## CuAuInAlSe4 (I-4, tetragonal), (102) face
r2SCAN+rVV10 results
surface energy γ: 0.47 J/m²